{"formula": "Ag₃Ga₂", "sg": "R3̄", "case": "(101̄1)-oriented surface, d_slab = 12.0 Å", "xc": "r2SCAN+SOC", "E_vac − E_F [eV]": 4.4}
{"formula": "Pd₈Cu₂In", "sg": "C2/m", "case": "(100)-oriented surface, d_slab = 19.8 Å", "xc": "HSE06", "E_vac − E_F [eV]": 4.8}
{"formula": "Ca₂Cu₂Ga", "sg": "Immm", "case": "(100)-oriented surface, d_slab = 4.2 Å", "xc": "PBEsol", "E_vac − E_F [eV]": 3.0}
{"formula": "Sr₂Pd", "sg": "Pnma", "case": "(001)-oriented surface, d_slab = 4.8 Å", "xc": "r2SCAN", "E_vac − E_F [eV]": 2.2}
{"formula": "Fe₅WSi₄", "sg": "P4/mmm", "case": "(110)-oriented surface, d_slab = 5.8 Å", "xc": "HSEsol", "E_vac − E_F [eV]": 4.9}
{"formula": "Rh₄Cu", "sg": "I4/m", "case": "(110)-oriented surface, d_slab = 12.6 Å", "xc": "r2SCAN", "E_vac − E_F [eV]": 4.8}
{"formula": "SrCo₂GeP", "sg": "I4mm", "case": "(100)-oriented surface, d_slab = 5.7 Å", "xc": "r2SCAN", "E_vac − E_F [eV]": 3.6}
{"formula": "Ti₄AuC₂As", "sg": "P6̄m2", "case": "(112̄0)-oriented surface, d_slab = 4.6 Å", "xc": "HSE06", "E_vac − E_F [eV]": 3.9}
{"formula": "Sr2CaAu", "sg": "Pnma", "case": "(100) surface, 11.9 Å film", "xc": "HSE06", "E_vac − E_F [eV]": 2.6}
{"formula": "ordered Sr₀.₅Ca₀.₅Si₂", "sg": "I4̄m2", "case": "(100)-oriented surface, d_slab = 4.3 Å", "xc": "r2SCAN", "E_vac − E_F [eV]": 3.2}
{"formula": "LaTaSi₃", "case": "(112̄0) slab, roughly 9 angstroms thick, using the ordered phase's crystallographic axes, outermost silicon atoms replaced by germanium", "xc": "HSE06", "E_vac − E_F [eV]": 4.3}
{"formula": "ZrRh₂", "sg": "Pnma", "case": "(100)-oriented surface, d_slab = 5.5 Å", "xc": "HSEsol", "E_vac − E_F [eV]": 3.8}
{"formula": "CaCu₃", "sg": "R3̄m", "case": "(112̄0)-oriented surface, d_slab = 6.2 Å", "xc": "optB88-vdW", "E_vac − E_F [eV]": 3.7}
{"formula": "Mg₂NiGa₃", "sg": "Cmcm", "case": "(010)-oriented surface, d_slab = 4.2 Å", "xc": "HSE06", "E_vac − E_F [eV]": 3.9}
{"formula": "In₃PSb₂", "sg": "P3̄m1", "case": "(112̄0)-oriented surface, d_slab = 8.0 Å", "xc": "MS-B86bl", "E_vac − E_F [eV]": 4.4}
{"formula": "CrPdAs", "sg": "Pnma", "case": "(001)-oriented surface, d_slab = 15.1 Å", "xc": "HSE06", "E_vac − E_F [eV]": 4.6}
{"formula": "Ir₈Pt", "sg": "I4/mmm", "case": "(101)-oriented surface, d_slab = 6.9 Å", "xc": "PBEsol", "E_vac − E_F [eV]": 5.3}
{"formula": "PdSeI2", "sg": "P-1", "case": "(010) surface, 12.7 Å film", "xc": "r2SCAN", "E_vac − E_F [eV]": 5.7}
{"formula": "Sc₂RhPd", "sg": "P4/mmm", "case": "(110)-oriented surface, d_slab = 4.5 Å", "xc": "r2SCAN", "E_vac − E_F [eV]": 3.6}
{"formula": "Ti₃Al", "sg": "P6₃/mmc", "case": "(101̄1)-oriented surface, d_slab = 16.8 Å", "xc": "PBEsol", "E_vac − E_F [eV]": 4.0}
{"formula": "TaSnSSe3", "case": "Bi substituting for Se (next to 1 Sn and 2 Ta) in a sheet, 16.7% Bi", "xc": "PBEsol", "remark": "doubtful", "E_vac − E_F [eV]": 5.0}
{"formula": "ordered W₀.₅Mo₀.₅GeSi", "sg": "Amm2", "case": "(010)-oriented surface, d_slab = 6.9 Å", "xc": "PBEsol", "E_vac − E_F [eV]": 4.4}
{"formula": "AgAl₇", "sg": "R3̄m", "case": "(112̄0)-oriented surface, d_slab = 7.2 Å", "xc": "PBEsol", "E_vac − E_F [eV]": 4.1}
{"formula": "LaCoNiAs2", "sg": "I-4m2", "case": "(100) surface, 6.1 Å film", "xc": "PBEsol", "E_vac − E_F [eV]": 3.7}